[r2SCAN+rVV10//rev-vdW-DF2] surface reaction NH₃_ads + I_ads → NH₂_ads + HI_ads on Ru/Si-terminated CsCl-structure RuSi(110) (remark: the same calculation in rev-vdW-DF2 missed its lab check): activation energy relative to the separately adsorbed reactants = 1.98 eV
[DFT-r2SCAN] amorphous indium gallium zinc oxide with an atomic ratio of In:Ga:Zn = 4:2:3, O atom (bonded to 3 In and 1 Zn; 3.63 Å from the defect) at an O vacancy holding one H (charge -1; as H on metal; the missing O was bonded to 2 In and 2 Ga; nearest metals In at 1.5 Å, Zn at 1.7 Å, In at 2.3 Å, Ga at 2.8 Å and Ga at 3.7 Å) (remark: not checked against measurements; a learned potential made the glass; metals trap two of the electrons, and in HSE06 such forms are almost never as stable as charge +1; without the cell's charged background, about 0.2 eV higher per unit of positive charge; with the core hole its sign may differ): O 1s binding energy shift without final-state effects, relative to the O average in the defect-free film = -0.09 eV, initial-state oxygen 1s core-electron binding energy minus that of the same atom without the defect = -0.01 eV
[r2SCAN+rVV10] bare InP(110) surface, reaction Be (adatom) + In (top layer) → Be (top layer) + In (adatom) (an adatom's exchange into the top layer), slab model with a 1.47 nm² lateral cell (remark: not checked against measurements): reaction energy (ΔE_rxn) = -1.24 eV
[dielectric-dependent range-separated hybrid r2SCAN] Re on Ti's site in free-standing monolayer TiS3 (remark: a shallow level, mostly set by the cell's size; depends on the cell's size; such values missed their lab check): trap level Et − Ev (1+/0) = 0.92 eV, trap depth Ec − Et (1+/0) = 0.58 eV, (+1/0) charge transition level relative to the vacuum level = -5.11 eV
[LC-ωPBE-D3(BJ)/SMD//B3LYP-D4 with no outer waters] the aqueous equilibrium [Ti(OH)4(H2O)2] + H3PO4 ⇌ [TiO(HPO4)(H2O)4] + H2O, ligand, in any protonation state: phosphate (remark: not checked against measurements, and ωB97M-V/SMD's mean absolute error on binding constants is 8.1 log units): decadic logarithm of Keq at 25 °C = 8.7
[HSE06 on r2SCAN+rVV10 geometries] perovskite SrTiO3 with 1 Ce for Ti in 4 formula units, stress-free, space group P1 (remark: not checked against measurements): calculated Eg = 4.0 eV
[DD-PBE0 on HSE06 geometries] 4H-SiC [P63mc], W on Si's site, 4H polytype, charge -1, spin 3/2, on the hexagonal site of Si, about C3v symmetry, nucleus: W with 4 C at 2.03 to 2.09 Å, part of the defect and with the most spin (remark: transition-metal guests' couplings missed their lab check; much of the isotropic part may be the PAW potential's error; the PAW potential made test molecules' isotropic parts too large; the orbital term is left out, and may be large; the isotropic part lacks core polarization): ¹⁸³W isotropic hyperfine coupling constant = -66.4 MHz
[CCSD(T)//ωB97X-D3(BJ)] gas-phase dissociative ionization e⁻ + InMe2I → InMe2 + I⁺ + 2 e⁻ (remark: not checked against measurements): thermochemical threshold at 0 K = 13.41 eV
[DD-RSH-CAM] 2H-tungsten(IV) selenide, chromium dopant on a tungsten site (CrW) (remark: less sure for a partly filled d or f shell; this method missed its lab check): trap level Et − Ev (0/1−) = 0.87 eV, trap depth Ec − Et (0/1−) = 0.63 eV
[scalar-relativistic PBE0] neutral Rh atom interacting with a neutral Re atom in vacuum, lowest-lying state found, classical elastic scattering, repulsive part of the interaction, vs. relative kinetic energy (remark: not checked against measurements): MTCS at 100 eV = 4.79 Å², MTCS at 300 eV = 3.28 Å², MTCS at 1000 eV = 1.97 Å², MTCS at 3000 eV = 1.12 Å²
[r2SCAN+rVV10] Al,Ce-codoped polar orthorhombic (Pca2_1) HfO₂ with Al on 6.25% and Ce on 3.12% of the cation sites and compensating vacancies on 1.56% of the O sites, stress-free, Hf₂₉Al₂CeO₆₃ SQS supercell, one configuration: mean Born dynamical charge of Al = 3.42 e, mean Born dynamical charge of Hf = 5.18 e, mean Born dynamical charge of Ce = 5.34 e, mean Born dynamical charge of O = -2.58 e
[HSE06 on r2SCAN+rVV10 geometries] polar orthorhombic (Pca21) Hf0.5Zr0.5O2 with Sn on 6.25% of the cation sites and uncompensated vacancies on 3.12% of the O sites, stress-free, one quasi-random Hf15Zr15Sn2O62 cell, uniform polarization reversal with the polar and spacer layers swapping roles: calculated Eg (at the transition state) = 3.6 eV
[DFT (LDA)] bilayer of MoSSe (S-Mo-Se from the bottom) on WSe2 sliding from AbA BaB to AbA CbC stacking, stacking order: bottom → top, anions: uppercase, in-plane lattices: strained to match (remark: not checked against measurements): maximum shear stress along the interlayer sliding path out of AbA BaB = 762 MPa
[ωB97M-V//r2SCAN+rVV10] amorphous Si₃N₄ with surface densities of 4.3 NH₂ and 4.3 NH per nm², reaction N-H* + MoO2Cl2 → N-MoO2Cl* + HCl at a full inhibitor layer of HCOOH (bound by HCOOH + NH2* → CHO2* + NH3; 4.3 per nm²), less one molecule per cell,, 1.16 nm² of surface per supercell (remark: not checked against measurements; its edge-sharing tetrahedra may be unusually reactive; one patch of a glass that a learned potential made; the slab has a lower form): apparent activation energy relative to the separated reactants = 0.21 eV, activation energy Ea referenced to the adsorbed state = 1.46 eV, ΔE, separated reactants → adsorbed products = -0.61 eV, overall reaction energy, separated reactants to separated products = -0.19 eV
[HSE06 on r2SCAN geometries] low-density a-InGaZnO₄ (ρ = 5.53 g/cm³), O atom (neighbours Ga at 1.82 Å (which has 3 O), Zn at 1.89 Å (4 O), Zn at 1.97 Å (4 O); 3.32 Å from the defect) at an O vacancy (charge +1; the missing O was bonded to 2 In and 1 Ga; nearest metals In at 2.0 Å, Ga at 2.0 Å, In at 2.7 Å, Ga at 2.9 Å and Zn at 3.3 Å) (remark: a learned potential made the glass; this form is never the stable one in HSE06): atomic s spin population ρs in the PAW sphere = 0.004 electrons, α minus β p-electron population in the atom's PAW sphere = 0.060 electrons
[B2GP-PLYP-D3(BJ)//ωB97X-D3(BJ)] AlBr₃⁻ production from (AlBr₃)2(g) by electron attachment with loss of neutral AlBr₃ (remark: not checked against measurements): thermochemical threshold at 0 K = -0.19 eV